First-principles data

interstitial H in amorphous InGaZnO4 of low density (5.53 g/cm³) (mean over sites, Fermi level at the conduction band minimum, against ½H2) was studied in hybrid DFT (HSE06) (remark: a learned potential made the glass; not checked against measurements; some of its traps are shallow in r2SCAN, and may ionise in a larger cell), where its formation energy (charge -1) equals 0.32 eV.
Within DD-PBE0, interstitial oxygen in amorphous indium gallium zinc oxide (In:Ga:Zn = 4:1:1) (site whose q = 0 relaxed structure is a peroxide, In–O distances 2.10 and 2.37 Å to one O and 2.23 and 2.28 Å to its partner, n-type limit with EF at the CBM, ½O2 reservoir) (remark: a learned potential made the glass; not checked against measurements, and a related check on crystals missed; one site in one model) is found to have a formation energy (charge 0) of 0.58 eV and a formation energy (charge -2) of -1.94 eV.
interstitial oxygen in amorphous indium gallium zinc oxide (In:Ga:Zn = 2:3:1) (at a site where it rests at charge 0 as a peroxide ion, with O bonded to Ga at 1.91 Å, In at 2.13 Å, and O bonded to Zn at 2.05 Å, In at 2.25 Å, In at 2.62 Å, Fermi level at the conduction band minimum, against ½O2) was studied in hybrid DFT (HSE06) (remark: a learned potential made the glass; not checked against measurements, and a related check on crystals missed; a single hole may be bound too weakly; one site in one model), where its formation energy (charge -1) equals 0.38 eV.
Within DFT (r2SCAN), the O-site N dopant in amorphous InGaZnO (In/Ga/Zn = 1/1/4) (site: O, original coordination: 2 Zn (1.90, 1.91 Å) + 1 In (2.07 Å), Fermi level: CBM, reference states: ½N2 and ½O2) (remark: a learned potential made the glass; not checked against measurements, and a related check on crystals missed; a single hole may be bound too weakly; one site in one model; may include the glass's own relaxation) is found to have a formation energy (charge 0) of 4.35 eV.